First-principles data

When the reaction Sn* + 4 F* + 3 CH4(g) → Sn vacancy + SnF(CH3)3(g) + 3 HF(g) at a top Sn atom (originally bonded to 5 O and 1 F) on fluorinated rutile SnO2(110), with 9.3 F per nm² (1.29 nm² cell) is calculated with RPBE//r2SCAN+rVV10 (remark: r2SCAN+rVV10 missed its lab check on which materials etch; sensitive to the slab's thickness), the overall reaction energy per atom removed is 4.69 eV. We ran HSE06-D3(BJ)//r2SCAN+rVV10 on the reaction Sn* + 4 F* + DME(g) → Sn vacancy + SnF4(DME)(g) (DME = 1,2-dimethoxyethane) at a top Sn atom (originally bonded to 6 F) on SnF₄(001) facet (lateral cell area of 1.65 nm²) (remark: not checked against measurements) and found that its overall reaction energy per atom removed is 2.68 eV. We ran RPBE//r2SCAN+rVV10 on the reaction Al* + 3 F* + 2 C2H6(g) → Al vacancy + AlF(C2H5)2(g) + 2 HF(g) at a top Al atom (originally bonded to 6 F) on (011̄2) surface of α-AlF₃ at its hexacoordinate site (lateral cell area of 1.92 nm²) (remark: r2SCAN+rVV10 missed its lab check on which materials etch) and found that its overall reaction energy per atom removed is 7.11 eV. When the reaction Pd* + 2 Cl* + THF(g) → Pd vacancy + PdCl2(THF)(g) at a top Pd atom (originally bonded to 4 Cl) on α-PdCl2(110) (1.55 nm² cell) is calculated with HSE06-D3(BJ)//r2SCAN+rVV10 (remark: not checked against measurements), the overall reaction energy per atom removed is 4.36 eV. We ran r2SCAN+rVV10 on the reaction Al* + 3 F* + N2H4(g) → Al vacancy + AlF3(N2H4)(g) at a top Al atom (originally bonded to 3 O and 3 F) on fluorinated α-Al2O3(0001), with 15.3 F per nm² (1.37 nm² cell) (remark: not checked against measurements) and found that its overall reaction energy per atom removed is 2.93 eV. When the etch reaction LaCl3(s) + Htfac(g) → LaCl2(tfac)(g) + HCl(g) (tfac = trifluoroacetylacetonate) of bulk LaCl₃ crystal (P63/m) is calculated with RPBE//r2SCAN+rVV10 (remark: only r2SCAN+rVV10 has a lab check's verdict), the overall reaction energy per atom removed is 1.11 eV. When the reaction Hf* + 4 F* + 4 C2H6(g) → Hf vacancy + Hf(C2H5)4(g) + 4 HF(g) at a top Hf atom (originally bonded to 6 F) on HfF₄(1̄11) facet (lateral cell area of 1.78 nm²) is calculated with r2SCAN+rVV10 (remark: this method missed its lab check on which materials etch), the overall reaction energy per atom removed is 13.11 eV. We ran r2SCAN+rVV10 on the etch reaction FeF3(s) + 3 HCl(g) → FeCl3(g) + 3 HF(g) of bulk FeF₃ crystal (R-3c) and found that its overall reaction energy per atom removed is 1.98 eV. When the etch reaction LiF(s) + Htfac(g) → Li(tfac)(g) + HF(g) (tfac = trifluoroacetylacetonate) of bulk LiF (Fm-3m) is calculated with r2SCAN+rVV10, the overall reaction energy per atom removed is 2.15 eV. When the etch reaction SrF2(s) + HI(g) → SrFI(g) + HF(g) of bulk SrF₂ crystal (Fm-3m) is calculated with HSE06-D3(BJ)//r2SCAN+rVV10 (remark: only r2SCAN+rVV10 has a lab check's verdict), the overall reaction energy per atom removed is 4.02 eV. We ran HSE06-D3(BJ)//r2SCAN+rVV10 on the reaction Ni* + 2 F* + pyridine(g) → Ni vacancy + NiF2(py)(g) (py = pyridine) at a top Ni atom (originally bonded to 5 F) on NiF₂(110) facet (lateral cell area of 1.20 nm²) (remark: not checked against measurements) and found that its overall reaction energy per atom removed is 3.69 eV. We ran ωB97M-V//r2SCAN+rVV10 on the reaction Ga* + 3 F* + CF3COOH(g) → Ga vacancy + GaF2(CF3COO)(g) + HF(g) at a top Ga atom (originally bonded to 3 F and 2 O) on fluorinated β-Ga₂O₃ (010) surface with an F coverage of 11.6 nm⁻² (lateral cell area of 1.37 nm²) (remark: r2SCAN+rVV10 missed its lab check on which materials etch; the surface is metastable, as it has a lower form) and found that its overall reaction energy per atom removed is 4.59 eV.